Task: estimate the RPBE result for a bcc Mo bicrystal with interstitial O at its Σ3 (111)[1-10] symmetric tilt boundary (O at one atom per 0.17 nm² of GB, loading along the GB normal at 0 K, no Poisson relaxation, 30-site bicrystal cell, narrowest dimension 4.5 Å, GB separation 14 Å, strain from clean bicrystal length L0, σ > 0 in tension).
Answer: normal stress (at 0% strain) -5.8 GPa, normal stress (at 3% strain) 4.8 GPa, normal stress (at 6% strain) 12.7 GPa, normal stress (at 9% strain) 16.7 GPa and normal stress (at 9.75% strain) 17.5 GPa